DFT results

free-standing 1T-HfS$_{2}$ monolayer with C at the S site; HSE06 (remark: the same atoms are lower as another defect; a lower bound, as the guest's own compounds aren't counted; not checked against measurements); formation energy when neutral (Hf-rich, with C from graphite) 2.67 eV; formation energy when neutral (S-rich, with C from graphite) 5.33 eV